Simulation summary

## γ-titanium aluminide in P4/mmm, at 2 gigapascals
PET-OMAD-S (machine-learned potential) results
remark: without LO-TO splitting
highest Γ-point phonon frequency: 316 cm⁻¹